strontium tin fluoride SrSnF6 (No. 149), neutral point defect V_{F}, 24-atom cell; HSE06 hybrid DFT; calculated largest spacing between adjacent energy levels near the Fermi level 3.953 eV; calculated HOMO-LUMO gap 2.086 eV; cell spin magnetic moment 1 μ_B; max. atomic spin moment m_s 0.399 μ_B
Ag2SiS3 (No. 36), point defect Sn_{Si}, 1 in 6; HSE06 hybrid DFT; calculated largest spacing between adjacent energy levels near the Fermi level 2.081 eV; calculated HOMO-LUMO gap 2.081 eV
strontium cobalt niobium oxide Sr2CoNbO6 (No. 225); r2SCAN meta-GGA; calculated largest spacing between adjacent energy levels near the Fermi level 1.492 eV; calculated HOMO-LUMO gap 1.492 eV
ZrO2 (Pca21), In substituting for Zr, 1 in 8; GGA-PBEsol; calculated largest spacing between adjacent energy levels near the Fermi level 3.822 eV; calculated HOMO-LUMO gap 0.000 eV; vs expt.: undoped ZrO2 (phase not stated): band gap 5.8 eV (indirect)
AgMg2O6I (No. 146); HSE06 hybrid DFT (remark: doubtful); calculated largest spacing between adjacent energy levels near the Fermi level 2.416 eV
K2GeSe3 (P-1), Rb substituting for K (site 1 of 2), 1 in 12; optB88-vdW; calculated largest spacing between adjacent energy levels near the Fermi level 1.645 eV; calculated HOMO-LUMO gap 1.645 eV
Hf4S2Se5Te (No. 6); HSE06+D3(BJ) (remark: doubtful); calculated largest spacing between adjacent energy levels near the Fermi level 0.432 eV
CaRb2Cl2I2 (No. 139); DD-r2SCANH; calculated largest spacing between adjacent energy levels near the Fermi level 6.864 eV; calculated HOMO-LUMO gap 6.864 eV
ZrTiSnSe6 (P3m1); HSE06+D3(BJ); calculated largest spacing between adjacent energy levels near the Fermi level 0.417 eV; calculated HOMO-LUMO gap 0.417 eV
Fr2PdBr6 (Fm-3m), Cu substituting for Pd, 1 in 4; HLE16 (remark: doubtful); calculated largest spacing between adjacent energy levels near the Fermi level 0.446 eV
Zn4SSeTe2 (No. 82); HSE06 hybrid DFT; calculated largest spacing between adjacent energy levels near the Fermi level 2.346 eV; calculated HOMO-LUMO gap 2.346 eV
Ga2In5P5As2 (No. 8); HSE06 hybrid DFT; calculated largest spacing between adjacent energy levels near the Fermi level 0.913 eV; calculated HOMO-LUMO gap 0.913 eV
K4Ta3NbO12 (Im-3m), neutral Nb-on-Ta antisite, 40-atom cell; optB86b-vdW; calculated largest spacing between adjacent energy levels near the Fermi level 1.829 eV; calculated HOMO-LUMO gap 1.829 eV
cesium calcium selenide Cs2CaSe2 (No. 15), neutral point defect V_{Cs}, 30-atom cell; r2SCAN meta-GGA; calculated largest spacing between adjacent energy levels near the Fermi level 2.963 eV; calculated HOMO-LUMO gap 0.000 eV
FeMgCs2C6N6 (No. 225), neutral point defect Xe_{i}, 32-atom cell; DD-PBE0; calculated largest spacing between adjacent energy levels near the Fermi level 6.909 eV; calculated HOMO-LUMO gap 6.909 eV
MgRbBO3 (No. 198); HSE06 hybrid DFT; calculated largest spacing between adjacent energy levels near the Fermi level 6.228 eV; calculated HOMO-LUMO gap 6.228 eV